At the r2SCAN meta-GGA level, an In atom (bonded to 6 O; to 5 O without the defect; 2.54 Å from the defect) at interstitial H (charge -1; as a hydroxyl; nearest metals In at 2.5 Å, Ga at 2.6 Å, In at 2.8 Å, In at 2.8 Å and Zn at 2.9 Å) in amorphous InGaZnO4 of low density (5.53 g/cm³) (remark: such values missed their lab check, which had only other elements; a learned potential made the glass; it may ionize in a larger cell; metals trap two of the electrons, and in HSE06 such forms are almost never as stable as charge +1) shows a C_Q (e²qQ/h) of ¹¹⁵In of 225 MHz and a quadrupolar asymmetry parameter ηQ of 0.72.